| compound | symmetry | case | expt. | functional | remark | surface energy per unit area [J/m2] |
|---|---|---|---|---|---|---|
| NbAu2 (10-10) | P6/mmm, no. 191 | film thickness 8.0 Å | - | HSE06 | doubtful: it includes the strain energy of another functional's geometry | 2.09 |
| CaIrGa4 (001) | Pmma, no. 51 | film thickness 13.8 Å | - | r2SCAN+SOC | doubtful: it includes the strain energy of another functional's geometry | 1.06 |
| GdTlSe2 (11-20) | R-3m, no. 166 | film thickness 8.3 Å | - | HSE06 | doubtful: it includes the strain energy of another functional's geometry | 0.55 |
| MnCo4Ni4 (100) | I4/mmm, no. 139 | film thickness 3.7 Å | - | HSE12 | doubtful: it includes the strain energy of another functional's geometry | 1.94 |
| Ta2WC3 (001) | I4/mmm, no. 139 | film thickness 13.2 Å | - | PET-OMAD-S (machine-learned potential) | - | 1.39 |
| hcp Ni | P63/mmc | (11-20) surface, 7.3 Å film | Ni (Fm-3m): mean surface energy 2.385 J/m² (high temperature, printed temperature unit doubtful) | PBEsol | - | 2.65 |
| ZrPdSb (001) | Pnma, no. 62 | film thickness 15.8 Å | - | r2SCAN+SOC | doubtful: it includes the strain energy of another functional's geometry | 1.49 |
| TiWCu (100) | P4/nmm, no. 129 | film thickness 4.7 Å | - | PET-OMat-S (machine-learned potential) | - | 2.58 |